Computed values

[r²SCAN] VNbTaO6 (P4_2nm), ferromagnetic (001) planes stacked antiferromagnetically: net spin moment = 0.00 μB per atom
[GGA-PBEsol] orthorhombic MnCoSi (Pnma), +2% uniaxial strain along [010], other dimensions held: net spin moment = 1.12 μB per atom
[WC] TiOsFeAl (F-43m), +1.2% biaxial strain in the (001) plane: net spin moment = 0.22 μB per atom
[GGA-PBEsol] MnRh2WO8 (Cmmm), (100) biaxial strain, ε = -1.2%: net spin moment = 0.22 μB per atom
[SCAN+rVV10] Cr6FePt5 (Immm), lattice parameters set to Cr6FeCo5 values (remark: doubtful: a control may not isolate what it is meant to, or may not be quite as described): net spin moment = 0.36 μB per atom
[GGA-PBEsol] Fe2NiZnC (P4/mmm), FM configuration: net spin moment = 0.54 μB per atom
[HSE] Mn2Ir4TlAl (P4/mmm) (remark: not the ground state): net spin moment = 0.96 μB per atom
[r²SCAN] Mn2FeIr2CoAl2 (P-4m2): net spin moment = 1.39 μB per atom
[r²SCAN] Ti4CoNi8Al3 (P4/mmm), at 8 GPa: net spin moment = 0.37 μB per atom
[r²SCAN] double perovskite Ba2LuRuO6, P-1 before relaxation (remark: not the ground state): net spin moment = 0.30 μB per atom
[LDA] TiCoGe (P-62m), uniaxial strain ∥ [0001]: +1.6%: net spin moment = 0.00 μB per atom
[r²SCAN] Mn7CuO8 (P4/mmm) (remark: not the ground state): net spin moment = 2.14 μB per atom
[r²SCAN] CaCePd2As2 (Pmma), -1.6% uniaxial strain along [001]: net spin moment = 0.11 μB per atom
[r2SCAN+rVV10] VPtSe4 (C2/m): net spin moment = 0.21 μB per atom
[r²SCAN] Ni3Au4 (I4/mmm): net spin moment = 0.18 μB per atom
[SCAN+rVV10] MoFe2Ni5 (I4/mmm) (remark: doubtful): net spin moment = 0.72 μB per atom